First-principles data

At the DFT (PBEsol) level, orthorhombic Be3GeLi6Si2 (space group Imm2) shows a shear modulus (Hill average) of 61.09 GPa, a Young's modulus (Hill average) of 139.4 GPa, a highest zone-centre vibration of the computed cell of 509.1 cm⁻¹, an energy of mixing from Li2BeSi and Li2BeGe in the F-43m structure of 0.019 meV/atom, a Poisson's ratio (Hill average) of 0.141 and a longitudinal speed of sound in a polycrystal of 7.993 km/s.